When a surface Hf atom (bonded to 6 O and H; 1.9 Å below the adsorbate-free surface's top heavy atom) beside intact adsorbed SiH3Cl on hydroxylated monoclinic HfO2(-111) surface (2.3 terminal OH/nm², 2.3 bridging OH/nm²) (coverage 0.76 × 10¹⁴ cm⁻²) is calculated with r2SCAN ΔSCF on r2SCAN+rVV10 geometries (remark: its lab check passed, but had no case like this; partly dissociated, with a bond stretched by over 18%; at best metastable, as a reacted form is lower; less sure for a transition metal in a compound), the ΔEB(Hf 4f7/2) relative to the substrate line is 0.06 eV, the Hf 4f7/2 CLS in the initial-state approximation, relative to the substrate peak is -0.01 eV and the final-state (screening) contribution to the Hf 4f7/2 binding energy shift from the substrate line is 0.07 eV.
When a Hf atom (in a molecule with no bond to the surface; bonded to 4 N) of intact adsorbed Hf(NEt2)4 on α-cristobalite SiO2(101) slab terminated by 2.4 Me3SiO and 2.4 OH groups per nm² of surface (coverage 0.61 × 10¹⁴ cm⁻²) is calculated with PBEsol ΔSCF on r2SCAN+rVV10 geometries (remark: not checked against measurements; one of several forms of this termination; less sure for a transition metal in a compound), the core-level Hf 4f7/2 binding-energy shift (relative to Hf bonded to 4 N in gaseous Hf(NEt2)4) is -0.63 eV.
We ran PBEsol ΔSCF on r2SCAN+rVV10 geometries on a Hf atom (bonded to 4 Cl, and to 2 O of the surface) of intact adsorbed HfCl4 on bare α-Al2O3(1-102) (coverage 0.82 per nm²) (remark: not checked against measurements; less sure for a transition metal in a compound) and found that its Hf 4f7/2 chemical shift referenced to the hafnium atom bonded to 4 Cl in the free HfCl4 molecule is -1.91 eV.
We ran RPBE ΔSCF on r2SCAN+rVV10 geometries on a Hf atom (in Cl2Hf; bonded to 2 Cl, and to 3 Ta of the surface) of reacted HfCl4 (split into Cl2Hf (on Ta) and 2 × Cl (on Ta)) on bare θ-TaN(0001), ending in Ta (coverage 1.12 × 10¹⁴ cm⁻²) (remark: not checked against measurements; the surface is metastable, as it has a lower form; other products may be lower; less sure for a transition metal in a compound) and found that its work-function-corrected Hf 4f7/2 binding energy shift vs. Hf with 4 bonded Cl neighbours in HfCl4 vapour (Φ of the adsorbate-free surface added) is -4.22 eV.